Simulation summary

At the PBEsol level, the band of the antisymmetric deformation of CH3 bonded to Al (2 modes per cell) at the reacting site after the step AlMe2(OiPr) → AlMe(OiPr)* + Me* on bare Ru(0001) surface (1.0 nm² per periodic cell) (remark: not checked against measurements; the product may have lower forms) shows an IR intensity per cell with the field normal to the surface of 0.0 km/mol.
According to r2SCAN with HSE06 band edges, Fe at an interstitial site in AlInP<sub>2</sub> in #115 (remark: a lower state may be missing; such peaks were too low in GaN) has a photoluminescence peak energy for radiative recombination of a valence-band hole with the defect in charge state 0 of 1.28 eV.
According to PBEsol on r2SCAN geometries, Ge migration by the vacancy mechanism in ZrSi2 in Cmcm (on Si's site, paired with a vacancy of Si, axes c < a < b) (remark: not checked against measurements) has a solute–vacancy binding energy (positive = attractive) of 0.10 eV.
At the r2SCAN on r2SCAN+rVV10 geometries level, a C atom (bonded to O and S, and to N of the surface) of intact adsorbed COS on clean TiN(100) surface (adsorption density 0.86 nm⁻²) shows a C Bader charge (ground state) of 1.00 e, a Q<sub>Bader</sub> of C (final state, incl. core-hole charge) of -0.17 e and a Bader electron gain ΔN of the adsorbate in response to core ionization (overestimates the transferred charge) of 1.45.